Formula  Symmetry  Functional  Cell parameter a [Å]  Lattice constant c [Å]  Density ρ [g/cm^3]  Average distance from each atom to its closest neighbor [Å]  expt.
calcium manganese antimonide (CaMnSb2)  P4/nmm, no. 129  DFT-r2SCAN  4.341  11.11  5.369  2.973  CaMnSb2 (SrZnSb2 type, Pnma): density 5.43 g/cm³ (single crystal, X-ray density, X-ray diffraction)